Computed values

With HSE, we obtain for Rb2SnClBr5 (I4mm, #107) a calculated band-gap energy of 2.7 eV.